Relaxed structures from a DFT study of the gas-phase abstraction Ru(cymene)(chd) + OH → Ru(cyclo[CH2CHCHCHCHCH])(cymene) + H2O; chd: 1,3-cyclohexadiene, cymene: p-cymene

They can include metastable forms and fragments. Learned potentials proposed many of the starting structures.

The reactants' complex (16 C, 23 H, 1 O and 1 Ru atoms, doublet), relaxed in ωB97X-D3(BJ):
41
pbc="F F F"
Ru -0.362 -0.333 -0.276
C -3.733 0.023 -0.212
H -4.531 0.757 -0.414
H -3.815 -0.284 0.841
H -3.918 -0.86 -0.842
C -2.379 0.613 -0.502
C -1.666 1.332 0.483
H -2.093 1.413 1.485
C -0.351 1.823 0.258
H 0.186 2.321 1.066
C 0.245 1.683 -1.03
C 1.646 2.187 -1.319
H 1.972 1.677 -2.24
C 2.642 1.816 -0.217
H 3.659 2.12 -0.512
H 2.63 0.729 -0.05
H 2.41 2.329 0.731
C 1.615 3.698 -1.584
H 0.922 3.951 -2.402
H 2.617 4.066 -1.858
H 1.289 4.246 -0.684
C -0.511 1.046 -2.05
H -0.031 0.866 -3.014
C -1.773 0.46 -1.792
H -2.296 -0.089 -2.577
C -0.178 -3.406 0.268
H -0.494 -4.174 -0.446
C -1.062 -2.236 0.462
H -2.099 -2.37 0.137
C -0.786 -1.358 1.548
H -1.644 -0.881 2.035
C 0.338 -1.685 2.513
H -0.112 -2.278 3.333
H 0.732 -0.766 2.975
C 1.484 -2.488 1.887
H 2.148 -1.803 1.332
H 2.097 -2.948 2.679
C 0.983 -3.545 0.932
H 1.607 -4.428 0.758
O 1.292 -1.134 -0.925
H 1.32 -2.087 -0.776
